Relaxed structures from a DFT study of interstitial Al at the C core of the basal 30° Shockley partial in SiC (P63mc)

They can include metastable forms and reference structures, such as a clean host or a free molecule. Learned potentials proposed many of the starting structures, and made any amorphous part.

The defect in the dipole's cell (AlC448Si448, net moment 1 μB), relaxed in r2SCAN:
897
Lattice="19.1785 -20.1684 -0.681 18.2296 20.1684 0.7312 0 0 12.3107" pbc="T T T"
Si 20.825 -2.2 0.132
C 15.448 -0.339 0.079
Si 11.818 0.245 0.128
C 17.264 -17.957 0.194
Si 20.826 -17.332 0.2
C 20.902 -5.355 0.242
Si 19.11 -4.731 0.228
C 19.061 -2.836 0.157
C 24.435 -2.801 0.184
Si 15.51 -2.231 0.187
Si 26.21 -2.137 0.197
C 15.549 -15.434 0.287
C 20.881 -15.441 0.253
Si 19.108 -14.809 0.262
C 19.138 -12.914 0.292
C 24.498 -12.924 0.318
Si 15.583 -12.288 0.324
Si 20.922 -12.289 0.294
C 15.593 -10.405 0.323
C 20.932 -10.399 0.304
Si 17.37 -9.774 0.302
Si 22.713 -9.763 0.326
C 17.366 -7.883 0.283
C 22.708 -7.862 0.319
Si 15.587 -7.266 0.298
Si 20.92 -7.245 0.284
C 15.573 -5.383 0.268
Si 13.793 -4.771 0.31
Si 24.475 -4.696 0.278
C 13.767 -2.885 0.27
C 13.804 -12.903 0.364
C 10.257 -10.389 0.426
C 26.287 -10.403 0.387
Si 12.037 -9.774 0.374
C 12.035 -7.894 0.354
Si 10.255 -7.281 0.41
Si 26.285 -7.211 0.394
C 10.253 -5.414 0.414
C 26.282 -5.3 0.359
Si 10.247 -2.3 0.448
Si 28.07 -9.767 0.454
C 28.067 -7.856 0.478
Si 8.482 -4.78 0.505
Si 29.895 -4.699 0.544
C 10.24 -0.498 0.478
C 31.672 -5.352 0.597
C 8.481 -2.91 0.563
C 29.939 -2.802 0.604
Si 4.991 -2.221 0.65
C 3.212 -2.845 0.664
Si 31.751 -2.192 0.69
C 5.052 -0.325 0.737
C 31.877 -0.297 0.837
Si 8.647 0.243 0.759
Si 3.309 0.311 0.77
Si 35.412 0.321 0.839
Si 30.14 0.345 0.911
C 3.414 2.203 0.881
C 8.819 2.133 1.03
C 30.201 2.243 1.026
Si 7.036 2.793 0.96
Si 33.735 2.846 0.963
C 7.08 4.691 1.006
Si 5.295 5.341 0.972
Si 7.108 7.861 1.046
Si 28.479 2.973 1.142
Si 10.699 5.296 1.133
Si 32.015 5.375 1.07
C 10.69 7.211 1.129
C 12.503 4.685 1.248
C 28.49 4.829 1.163
Si 26.71 5.423 1.24
C 26.708 7.299 1.231
Si 12.473 7.85 1.205
Si 28.487 7.907 1.172
C 12.465 9.751 1.215
Si 24.927 10.403 1.226
C 24.929 12.284 1.221
Si 12.472 12.922 1.248
C 25.001 2.253 1.315
Si 12.54 2.787 1.337
C 23.184 4.754 1.321
Si 16.08 5.347 1.324
Si 21.406 5.374 1.341
C 16.052 7.243 1.281
C 21.385 7.265 1.308
Si 17.829 7.875 1.302
Si 23.155 7.899 1.283
C 17.818 9.764 1.291
C 23.15 9.778 1.265
Si 14.249 10.388 1.261
Si 19.597 10.399 1.292
C 14.252 12.289 1.282
C 19.602 12.291 1.299
Si 17.827 12.914 1.308
Si 23.159 12.911 1.268
C 17.849 14.803 1.34
C 23.172 14.793 1.298
Si 16.078 15.437 1.339
Si 21.408 15.431 1.336
Si 25.077 0.353 1.437
C 14.361 2.186 1.411
C 19.713 2.215 1.425
Si 17.925 2.836 1.423
Si 23.227 2.866 1.37
C 17.868 4.725 1.355
C 16.126 17.332 1.401
Si 17.915 17.963 1.418
C 23.348 -0.297 1.526
Si 19.819 0.319 1.535
C 17.99 19.858 1.497
C 18.075 -0.323 1.577
Si 14.519 0.287 1.585
C 19.923 -17.959 1.725
Si 18.16 -17.329 1.742
C 16.406 -2.851 1.73
C 21.736 -2.824 1.694
Si 18.16 -2.213 1.685
Si 23.505 -2.182 1.688
C 12.804 -0.367 1.653
C 18.211 -15.439 1.796
Si 16.442 -14.805 1.825
Si 21.785 -14.812 1.802
C 21.815 -12.914 1.831
Si 18.249 -12.29 1.836
C 18.26 -10.403 1.841
Si 20.038 -9.769 1.84
C 14.705 -7.893 1.846
C 20.033 -7.873 1.825
Si 18.25 -7.255 1.816
C 18.232 -5.368 1.779
C 23.585 -5.336 1.819
Si 16.447 -4.744 1.791
Si 21.786 -4.719 1.775
C 27.208 -2.722 1.816
Si 12.858 -2.257 1.798
C 16.469 -12.913 1.855
Si 12.923 -12.274 1.914
Si 23.603 -12.294 1.854
C 12.928 -10.398 1.906
C 23.609 -10.397 1.872
Si 14.706 -9.777 1.867
Si 25.393 -9.76 1.916
C 25.389 -7.849 1.922
Si 12.926 -7.283 1.882
Si 23.599 -7.231 1.862
C 12.921 -5.415 1.864
Si 11.146 -4.805 1.939
Si 27.192 -4.654 1.904
C 11.14 -2.956 1.943
Si 9.366 -9.769 1.974
C 9.364 -7.893 1.961
Si 7.589 -7.275 2.022
Si 28.966 -7.224 2.035
C 7.593 -5.404 2.046
C 28.976 -5.319 2.052
Si 5.833 -4.752 2.106
Si 7.628 -2.245 2.125
Si 29.051 -2.159 2.144
Si 32.58 -4.723 2.16
C 5.851 -2.863 2.167
C 32.629 -2.826 2.228
Si 2.34 -2.21 2.216
C 7.663 -0.356 2.231
Si 34.427 -2.202 2.267
C 2.405 -0.314 2.292
Si 0.655 0.318 2.316
Si 5.949 0.292 2.292
Si 27.636 0.552 2.348
C 34.514 -0.307 2.367
Si 32.758 0.329 2.403
Si 4.328 2.826 2.44
C 29.274 -0.293 2.455
C 6.098 2.183 2.461
C 32.841 2.219 2.497
C 4.384 4.718 2.494
Si 9.79 2.721 2.626
Si 31.09 2.862 2.567
C 9.793 4.646 2.636
C 31.123 4.751 2.615
Si 8 5.307 2.567
C 8.007 7.22 2.59
C 27.62 2.37 2.705
Si 29.369 5.42 2.694
C 29.376 7.297 2.703
Si 9.791 7.848 2.657
C 9.787 9.754 2.682
Si 11.569 10.391 2.745
Si 25.853 2.92 2.824
C 25.828 4.792 2.797
Si 13.398 5.326 2.795
Si 24.055 5.399 2.844
C 13.375 7.228 2.759
C 18.722 7.255 2.848
C 24.043 7.284 2.82
Si 15.155 7.864 2.809
Si 20.495 7.885 2.845
Si 25.818 7.907 2.776
C 15.143 9.757 2.806
C 20.486 9.77 2.829
C 25.816 9.781 2.758
Si 16.926 10.393 2.828
Si 22.263 10.404 2.809
C 11.569 12.298 2.772
C 16.93 12.289 2.842
C 22.267 12.291 2.81
Si 15.152 12.914 2.831
Si 20.495 12.914 2.839
C 11.632 2.149 2.862
C 22.361 2.23 2.929
Si 15.248 2.82 2.942
C 15.193 4.711 2.864
C 20.529 4.736 2.891
Si 18.748 5.361 2.887
C 15.176 14.806 2.863
C 20.513 14.8 2.87
Si 18.746 15.434 2.888
C 18.788 17.328 2.946
C 26.057 -0.247 2.99
Si 22.454 0.335 3.046
C 17.047 2.204 2.973
Si 20.582 2.848 2.95
C 15.428 -0.337 3.139
C 20.71 -0.312 3.092
Si 11.811 0.248 3.108
Si 17.167 0.308 3.094
C 19.06 -2.836 3.237
Si 20.822 -2.2 3.212
C 17.264 -17.957 3.271
Si 20.826 -17.332 3.278
C 20.882 -15.441 3.331
Si 19.108 -14.809 3.34
C 15.571 -5.381 3.345
C 20.901 -5.355 3.321
Si 19.11 -4.731 3.307
C 13.76 -2.877 3.331
C 24.451 -2.788 3.261
Si 15.504 -2.227 3.259
Si 26.238 -2.117 3.281
C 15.549 -15.434 3.364
C 13.805 -12.903 3.442
C 19.138 -12.914 3.37
C 24.499 -12.926 3.395
Si 15.583 -12.288 3.403
Si 20.922 -12.29 3.371
C 15.593 -10.405 3.402
C 20.932 -10.399 3.382
Si 17.369 -9.773 3.38
Si 22.713 -9.764 3.403
C 12.035 -7.895 3.433
C 17.366 -7.882 3.361
C 22.707 -7.864 3.397
Si 15.586 -7.264 3.375
Si 20.92 -7.246 3.363
C 26.284 -5.3 3.435
Si 13.79 -4.765 3.38
Si 24.481 -4.69 3.355
C 10.224 -0.504 3.388
C 10.256 -10.388 3.505
C 26.288 -10.405 3.465
Si 12.037 -9.774 3.452
Si 28.07 -9.768 3.53
Si 10.254 -7.284 3.49
Si 26.286 -7.211 3.47
C 10.252 -5.418 3.494
Si 10.244 -2.305 3.477
C 28.067 -7.856 3.555
Si 8.481 -4.787 3.575
Si 29.893 -4.7 3.626
C 8.479 -2.919 3.626
C 31.671 -5.352 3.675
C 3.206 -2.848 3.741
C 29.935 -2.804 3.694
Si 4.982 -2.226 3.721
Si 31.746 -2.188 3.775
C 5.027 -0.329 3.802
Si 8.641 0.236 3.76
Si 3.294 0.311 3.843
C 31.857 -0.294 3.934
Si 35.415 0.321 3.917
Si 30.1 0.353 4.006
C 3.416 2.203 3.958
Si 7.038 2.79 4.029
Si 33.735 2.846 4.04
Si 5.297 5.339 4.047
C 8.823 2.121 4.099
C 30.203 2.241 4.11
C 7.082 4.687 4.083
Si 32.016 5.376 4.147
Si 7.109 7.859 4.122
Si 28.474 2.93 4.229
C 28.485 4.804 4.245
Si 10.699 5.293 4.2
C 10.689 7.208 4.206
Si 28.486 7.909 4.25
C 12.502 4.684 4.327
Si 26.712 5.417 4.318
C 26.709 7.296 4.309
Si 12.473 7.851 4.282
C 12.464 9.751 4.293
C 23.15 9.778 4.342
Si 14.249 10.388 4.339
Si 24.927 10.403 4.305
C 24.929 12.283 4.301
Si 12.472 12.922 4.326
Si 23.158 12.908 4.346
C 25 2.262 4.389
Si 12.543 2.787 4.393
Si 23.227 2.867 4.446
C 17.867 4.725 4.434
C 23.183 4.755 4.398
Si 16.08 5.348 4.401
Si 21.406 5.374 4.418
C 16.053 7.244 4.359
C 21.384 7.265 4.386
Si 17.829 7.875 4.38
Si 23.155 7.899 4.36
C 17.818 9.764 4.369
Si 19.597 10.399 4.369
C 14.252 12.289 4.36
C 19.602 12.291 4.377
Si 17.827 12.914 4.386
C 17.85 14.803 4.418
C 23.169 14.789 4.375
Si 16.079 15.437 4.417
Si 21.405 15.429 4.414
Si 25.117 0.37 4.498
C 14.358 2.187 4.487
C 19.711 2.215 4.505
Si 17.923 2.835 4.501
C 16.127 17.332 4.478
Si 17.916 17.962 4.496
C 23.368 -0.289 4.587
Si 14.515 0.29 4.645
Si 19.81 0.319 4.613
C 17.993 19.858 4.576
C 12.797 -0.377 4.676
C 18.061 -0.322 4.654
C 19.924 -17.96 4.803
Si 18.16 -17.329 4.82
C 16.398 -2.847 4.807
C 21.739 -2.821 4.769
Si 18.154 -2.212 4.762
Si 23.51 -2.174 4.761
C 18.211 -15.44 4.874
Si 16.442 -14.805 4.903
Si 21.785 -14.813 4.879
C 16.469 -12.913 4.934
C 21.816 -12.916 4.909
Si 18.249 -12.29 4.914
Si 23.604 -12.295 4.931
C 18.26 -10.403 4.919
C 23.61 -10.398 4.949
Si 14.704 -9.774 4.944
Si 20.038 -9.769 4.917
C 14.701 -7.888 4.923
C 20.032 -7.873 4.903
Si 18.249 -7.254 4.894
Si 23.599 -7.231 4.938
C 12.914 -5.399 4.94
C 18.229 -5.366 4.857
C 23.586 -5.336 4.894
Si 16.444 -4.741 4.868
Si 21.788 -4.717 4.851
C 27.199 -2.732 4.897
Si 12.855 -2.262 4.857
Si 12.923 -12.273 4.991
C 12.928 -10.397 4.984
Si 25.393 -9.759 4.993
C 9.364 -7.892 5.04
C 25.389 -7.848 4.998
Si 12.922 -7.274 4.958
Si 11.136 -4.786 5.014
Si 27.189 -4.658 4.982
C 11.119 -2.918 5.015
Si 9.365 -9.769 5.053
Si 7.59 -7.272 5.101
Si 28.965 -7.226 5.112
C 7.593 -5.398 5.125
C 28.973 -5.323 5.13
Si 5.827 -4.758 5.183
Si 32.582 -4.724 5.237
C 5.842 -2.872 5.24
Si 7.614 -2.281 5.176
Si 29.022 -2.148 5.223
C 7.611 -0.39 5.216
C 32.634 -2.829 5.304
Si 2.342 -2.211 5.296
Si 34.43 -2.202 5.344
Si 5.911 0.287 5.343
C 2.411 -0.314 5.376
C 34.522 -0.307 5.442
Si 0.657 0.317 5.398
C 29.161 -0.263 5.516
Si 32.77 0.331 5.472
C 6.109 2.174 5.539
Si 4.329 2.825 5.518
C 32.845 2.221 5.574
Si 31.094 2.864 5.641
C 4.387 4.715 5.571
Si 7.999 5.306 5.64
Si 9.798 2.723 5.679
C 9.793 4.64 5.713
C 31.125 4.752 5.692
C 8.007 7.218 5.668
Si 9.791 7.851 5.731
C 27.591 2.374 5.778
Si 29.37 5.423 5.763
C 13.375 7.228 5.837
C 29.376 7.299 5.778
C 9.786 9.755 5.759
C 25.816 9.781 5.836
Si 11.569 10.392 5.823
C 11.636 2.142 5.936
Si 25.839 2.93 5.899
C 15.191 4.711 5.942
C 25.822 4.799 5.877
Si 13.398 5.327 5.869
Si 24.052 5.402 5.921
C 18.722 7.254 5.926
C 24.042 7.286 5.898
Si 15.156 7.865 5.886
Si 20.495 7.885 5.922
Si 25.818 7.907 5.853
C 15.143 9.757 5.884
C 20.486 9.77 5.907
Si 16.926 10.393 5.906
Si 22.263 10.403 5.887
C 11.569 12.298 5.85
C 16.931 12.289 5.92
C 22.267 12.291 5.889
Si 15.153 12.914 5.908
Si 20.495 12.914 5.917
C 15.177 14.805 5.94
C 20.514 14.8 5.949
C 25.951 -0.285 6.047
C 22.364 2.23 6.006
Si 15.244 2.821 6.018
Si 20.583 2.847 6.028
C 20.53 4.736 5.969
Si 18.749 5.36 5.965
Si 18.746 15.435 5.967
C 18.788 17.329 6.025
Si 11.841 0.233 6.105
Si 22.464 0.336 6.114
Si 27.591 0.556 6.142
C 17.041 2.205 6.052
C 15.406 -0.332 6.218
C 20.715 -0.312 6.166
Si 17.155 0.308 6.172
C 17.264 -17.957 6.35
C 19.059 -2.835 6.313
C 24.435 -2.801 6.34
Si 15.496 -2.224 6.335
Si 20.823 -2.2 6.288
Si 20.827 -17.333 6.354
C 15.549 -15.434 6.442
C 20.883 -15.443 6.408
Si 19.109 -14.809 6.417
C 19.139 -12.914 6.448
Si 20.923 -12.29 6.449
C 17.364 -7.88 6.439
Si 20.92 -7.245 6.44
C 15.566 -5.376 6.422
C 20.901 -5.355 6.397
Si 19.109 -4.73 6.383
Si 24.475 -4.697 6.434
C 13.747 -2.862 6.409
Si 26.21 -2.137 6.352
C 13.804 -12.903 6.52
C 24.501 -12.93 6.473
Si 15.583 -12.287 6.48
C 15.592 -10.404 6.479
C 20.932 -10.399 6.459
C 26.287 -10.402 6.541
Si 12.036 -9.771 6.53
Si 17.369 -9.772 6.458
Si 22.713 -9.763 6.48
C 12.033 -7.889 6.51
C 22.708 -7.862 6.474
Si 15.583 -7.261 6.452
Si 26.285 -7.211 6.548
C 26.282 -5.3 6.514
Si 13.784 -4.756 6.458
C 10.193 -0.443 6.484
C 10.257 -10.388 6.583
Si 28.07 -9.767 6.607
C 28.067 -7.856 6.633
Si 10.253 -7.277 6.566
C 10.25 -5.406 6.57
Si 10.245 -2.287 6.57
Si 8.481 -4.774 6.655
Si 29.895 -4.699 6.699
C 8.478 -2.891 6.703
Si 8.476 0.157 6.709
C 31.672 -5.352 6.752
C 3.212 -2.846 6.82
C 29.939 -2.802 6.759
Si 4.99 -2.225 6.804
Si 31.751 -2.192 6.846
C 5.058 -0.328 6.893
Si 3.31 0.309 6.929
C 31.877 -0.298 6.993
Si 35.413 0.32 6.996
C 3.418 2.201 7.035
Si 30.141 0.345 7.066
Si 7.031 2.778 7.123
Si 33.735 2.846 7.118
Si 5.296 5.335 7.125
C 8.871 2.085 7.193
C 30.2 2.243 7.181
C 7.092 4.676 7.161
Si 32.015 5.376 7.226
Si 7.107 7.865 7.197
Si 28.48 2.973 7.297
C 28.49 4.829 7.318
Si 10.703 5.309 7.269
C 10.69 7.215 7.28
Si 28.487 7.908 7.328
C 12.498 4.685 7.403
Si 26.71 5.423 7.395
C 16.052 7.244 7.437
C 26.708 7.3 7.387
Si 12.475 7.854 7.36
Si 23.155 7.899 7.439
C 12.465 9.753 7.371
C 17.818 9.764 7.447
C 23.15 9.778 7.421
Si 14.249 10.389 7.416
Si 19.597 10.399 7.447
Si 24.928 10.404 7.383
C 14.252 12.289 7.437
C 24.929 12.285 7.379
Si 12.472 12.922 7.404
Si 23.158 12.909 7.425
C 25.001 2.253 7.47
Si 12.547 2.796 7.468
Si 23.227 2.866 7.526
C 17.867 4.725 7.511
C 23.184 4.754 7.476
Si 16.08 5.347 7.479
Si 21.407 5.374 7.496
C 21.385 7.265 7.463
Si 17.829 7.875 7.458
C 19.602 12.291 7.456
Si 17.827 12.914 7.464
C 17.85 14.803 7.496
C 23.171 14.791 7.456
Si 16.079 15.437 7.495
Si 21.407 15.43 7.493
Si 25.077 0.353 7.592
C 14.352 2.19 7.569
C 19.71 2.215 7.581
Si 17.922 2.835 7.578
C 16.127 17.332 7.557
Si 17.916 17.962 7.575
C 18.061 -0.323 7.726
C 23.348 -0.298 7.681
Si 14.498 0.293 7.736
Si 19.811 0.319 7.687
C 17.992 19.858 7.656
C 21.736 -2.824 7.849
Si 18.153 -2.212 7.838
Si 23.505 -2.182 7.844
C 12.755 -0.351 7.827
C 19.925 -17.96 7.88
Si 18.161 -17.329 7.897
C 18.228 -5.366 7.934
Si 16.442 -4.74 7.945
Si 21.786 -4.719 7.93
C 16.395 -2.846 7.882
Si 12.851 -2.255 7.949
C 18.212 -15.44 7.951
Si 16.443 -14.805 7.98
Si 21.785 -14.813 7.957
C 16.469 -12.912 8.011
C 21.816 -12.915 7.986
Si 18.25 -12.29 7.991
Si 23.603 -12.294 8.009
C 18.26 -10.402 7.996
C 23.61 -10.397 8.026
Si 14.704 -9.773 8.022
Si 20.038 -9.768 7.995
C 14.7 -7.886 8.001
C 20.032 -7.873 7.98
Si 12.921 -7.272 8.036
Si 18.248 -7.254 7.971
Si 23.598 -7.23 8.017
C 12.912 -5.395 8.018
C 23.585 -5.335 7.975
C 27.208 -2.722 7.971
Al 10.329 0.657 8.029
Si 12.923 -12.273 8.069
C 12.928 -10.395 8.061
Si 9.366 -9.766 8.13
Si 25.392 -9.759 8.071
C 9.365 -7.888 8.117
C 25.389 -7.848 8.076
Si 11.135 -4.782 8.093
Si 27.192 -4.654 8.059
C 11.117 -2.912 8.093
Si 7.591 -7.267 8.178
Si 28.966 -7.224 8.19
C 7.597 -5.389 8.204
C 28.976 -5.319 8.207
Si 5.833 -4.75 8.262
Si 32.58 -4.723 8.315
C 5.855 -2.86 8.323
Si 7.63 -2.249 8.283
Si 29.051 -2.159 8.3
C 32.629 -2.826 8.384
Si 2.345 -2.21 8.374
Si 34.427 -2.202 8.423
C 7.705 -0.35 8.372
C 2.417 -0.314 8.454
C 34.514 -0.307 8.523
Si 0.662 0.317 8.475
Si 5.965 0.288 8.452
Si 27.636 0.552 8.503
C 29.273 -0.294 8.61
Si 32.758 0.329 8.559
C 6.105 2.179 8.62
Si 4.327 2.825 8.595
C 4.387 4.716 8.649
C 32.841 2.219 8.652
Si 31.09 2.862 8.722
Si 7.976 5.334 8.725
C 8.001 7.232 8.745
C 9.786 4.711 8.796
C 31.123 4.751 8.77
Si 29.369 5.421 8.85
Si 9.791 7.853 8.812
C 9.787 9.755 8.837
C 27.62 2.37 8.861
Si 9.734 2.874 8.871
Si 13.397 5.325 8.949
C 13.373 7.227 8.915
C 29.376 7.297 8.858
Si 25.819 7.908 8.932
C 25.816 9.782 8.914
Si 11.57 10.393 8.901
C 11.569 12.299 8.928
C 11.585 2.117 8.986
Si 25.853 2.92 8.98
C 15.191 4.71 9.02
C 20.53 4.736 9.046
C 25.828 4.793 8.953
Si 18.749 5.361 9.042
Si 24.056 5.399 8.999
C 18.722 7.255 9.003
C 24.044 7.284 8.975
Si 15.156 7.864 8.964
Si 20.495 7.885 9
C 15.143 9.757 8.961
C 20.486 9.77 8.984
Si 16.926 10.393 8.984
Si 22.263 10.404 8.965
C 16.93 12.289 8.998
C 22.267 12.292 8.967
Si 15.152 12.914 8.986
Si 20.495 12.915 8.995
C 15.176 14.806 9.018
C 20.515 14.801 9.027
Si 18.747 15.435 9.044
C 26.057 -0.247 9.145
C 17.042 2.204 9.128
C 22.36 2.23 9.084
Si 15.245 2.82 9.1
Si 20.582 2.848 9.105
C 18.791 17.329 9.103
C 20.708 -0.312 9.243
Si 17.162 0.307 9.248
Si 22.452 0.335 9.199
C 15.415 -0.335 9.296
C 17.264 -17.957 9.426
Si 20.827 -17.333 9.432
C 19.057 -2.836 9.389
C 24.451 -2.788 9.416
Si 15.5 -2.228 9.415
Si 20.82 -2.2 9.365
Si 26.238 -2.117 9.436
C 15.55 -15.434 9.519
C 20.883 -15.442 9.486
Si 19.109 -14.809 9.495
C 19.139 -12.914 9.525
Si 20.922 -12.29 9.527
C 20.932 -10.399 9.537
Si 17.369 -9.772 9.535
C 17.364 -7.88 9.516
Si 15.584 -7.262 9.53
Si 20.92 -7.245 9.517
C 15.568 -5.378 9.5
C 20.9 -5.355 9.475
Si 13.786 -4.76 9.538
Si 19.109 -4.731 9.461
Si 24.481 -4.69 9.511
C 13.75 -2.868 9.493
Si 11.996 0.164 9.513
C 13.805 -12.903 9.597
C 24.496 -12.923 9.552
Si 15.583 -12.287 9.557
Si 26.284 -12.302 9.6
C 15.593 -10.404 9.556
C 26.287 -10.401 9.621
Si 12.036 -9.77 9.607
Si 22.713 -9.764 9.558
C 12.034 -7.889 9.587
C 22.707 -7.863 9.551
Si 10.254 -7.276 9.644
Si 26.286 -7.211 9.625
C 10.253 -5.404 9.648
C 26.284 -5.3 9.59
C 10.284 -0.424 9.633
C 10.257 -10.386 9.659
Si 28.07 -9.767 9.686
C 28.067 -7.856 9.71
Si 8.485 -4.768 9.738
Si 10.253 -2.274 9.655
C 31.671 -5.352 9.831
Si 29.893 -4.7 9.782
C 8.489 -2.885 9.793
C 29.934 -2.804 9.849
C 3.215 -2.844 9.899
Si 4.995 -2.221 9.886
Si 31.746 -2.188 9.93
C 5.066 -0.326 9.974
Si 8.639 0.248 10.024
Si 3.316 0.31 10.006
C 31.857 -0.294 10.089
Si 35.416 0.321 10.072
C 3.418 2.202 10.113
Si 30.1 0.353 10.161
Si 7.016 2.802 10.201
Si 33.735 2.846 10.195
C 7.077 4.697 10.24
Si 5.29 5.345 10.207
C 8.808 2.153 10.276
C 30.203 2.241 10.265
Si 32.016 5.376 10.302
Si 28.474 2.93 10.384
C 28.485 4.804 10.4
Si 10.703 5.318 10.381
C 10.692 7.22 10.364
Si 12.476 7.856 10.439
Si 28.487 7.91 10.405
C 12.465 9.754 10.449
C 25 2.262 10.544
C 12.495 4.669 10.473
Si 26.712 5.418 10.473
C 16.053 7.243 10.514
C 21.385 7.266 10.541
C 26.709 7.297 10.464
Si 17.83 7.875 10.536
Si 23.155 7.899 10.516
C 17.818 9.764 10.525
C 23.15 9.778 10.498
Si 14.25 10.39 10.494
Si 19.597 10.399 10.525
Si 24.928 10.405 10.46
C 14.252 12.29 10.515
C 19.602 12.291 10.533
C 24.93 12.287 10.455
Si 12.472 12.922 10.482
Si 17.827 12.914 10.542
Si 23.159 12.912 10.502
C 23.173 14.795 10.533
C 14.353 2.178 10.643
Si 12.532 2.774 10.587
Si 23.227 2.867 10.6
C 17.867 4.724 10.588
C 23.183 4.755 10.553
Si 16.08 5.347 10.557
Si 21.407 5.374 10.573
C 17.85 14.803 10.573
Si 16.079 15.437 10.572
Si 21.409 15.431 10.57
C 16.128 17.332 10.633
C 23.368 -0.289 10.741
Si 25.116 0.37 10.652
C 19.711 2.215 10.659
Si 17.924 2.835 10.656
Si 17.917 17.963 10.651
C 17.994 19.858 10.731
C 18.065 -0.323 10.805
Si 14.562 0.284 10.846
Si 19.813 0.319 10.766
C 21.739 -2.821 10.923
Si 18.156 -2.213 10.916
Si 23.509 -2.174 10.916
C 19.924 -17.96 10.957
Si 18.16 -17.329 10.975
C 18.211 -15.44 11.029
Si 21.784 -14.812 11.036
Si 18.249 -7.255 11.049
C 18.23 -5.367 11.012
C 23.585 -5.335 11.049
Si 16.444 -4.743 11.023
Si 21.787 -4.717 11.006
C 16.399 -2.849 10.961
C 12.861 -0.396 10.993
Si 16.442 -14.805 11.058
C 16.469 -12.913 11.088
C 21.815 -12.914 11.064
Si 12.923 -12.273 11.146
Si 18.249 -12.29 11.069
Si 23.602 -12.292 11.089
C 12.928 -10.396 11.138
C 18.26 -10.403 11.073
C 23.609 -10.396 11.105
Si 14.705 -9.774 11.099
Si 20.038 -9.769 11.072
C 14.702 -7.888 11.079
C 20.033 -7.873 11.058
Si 12.922 -7.274 11.115
Si 23.599 -7.23 11.093
C 12.915 -5.398 11.098
Si 27.189 -4.658 11.138
C 27.198 -2.732 11.052
Si 12.871 -2.287 11.056
Si 9.366 -9.768 11.207
Si 25.392 -9.758 11.15
C 9.364 -7.891 11.193
C 25.389 -7.847 11.154
Si 11.137 -4.782 11.173
C 11.124 -2.911 11.177
Si 7.591 -7.269 11.255
Si 28.965 -7.225 11.268
C 7.597 -5.394 11.279
C 28.973 -5.323 11.286
Si 5.835 -4.748 11.341
Si 32.581 -4.724 11.392
C 5.859 -2.859 11.402
Si 7.636 -2.243 11.371
Si 29.022 -2.148 11.379
C 32.634 -2.829 11.459
Si 2.344 -2.209 11.451
Si 34.43 -2.202 11.499
C 7.689 -0.351 11.492
C 2.415 -0.314 11.528
Si 5.962 0.294 11.535
C 34.522 -0.307 11.597
Si 0.66 0.317 11.551
Si 32.77 0.331 11.627
C 29.161 -0.263 11.671
C 6.096 2.185 11.698
C 32.845 2.221 11.729
Si 4.325 2.826 11.675
C 4.383 4.719 11.728
Si 31.094 2.864 11.796
C 31.125 4.752 11.847
Si 7.997 5.313 11.805
C 8.007 7.224 11.823
C 27.591 2.374 11.933
Si 9.788 2.729 11.888
C 9.793 4.652 11.871
Si 29.37 5.423 11.918
C 29.376 7.299 11.932
Si 9.79 7.854 11.894
C 9.786 9.757 11.915
C 25.822 4.799 12.032
Si 13.397 5.32 12.03
C 13.374 7.224 11.989
Si 15.155 7.863 12.041
Si 25.818 7.907 12.008
C 15.143 9.756 12.039
C 25.816 9.781 11.99
Si 11.57 10.393 11.979
Si 22.263 10.404 12.042
C 11.569 12.299 12.006
C 22.267 12.292 12.044
C 11.628 2.14 12.103
Si 25.838 2.93 12.054
C 15.193 4.709 12.096
C 20.531 4.736 12.124
Si 18.749 5.36 12.12
Si 24.052 5.402 12.076
C 18.722 7.254 12.081
C 24.042 7.286 12.053
Si 20.495 7.885 12.078
C 20.486 9.77 12.062
Si 16.926 10.393 12.061
C 16.93 12.289 12.075
Si 15.152 12.914 12.064
Si 20.495 12.915 12.072
C 15.177 14.805 12.095
C 20.514 14.801 12.104
Si 18.747 15.435 12.122
C 25.95 -0.285 12.201
C 17.046 2.204 12.205
C 22.365 2.23 12.161
Si 15.245 2.82 12.182
Si 20.584 2.847 12.183
C 18.79 17.329 12.18
C 20.717 -0.312 12.32
Si 17.179 0.307 12.335
Si 22.465 0.336 12.268
Si 27.591 0.555 12.297
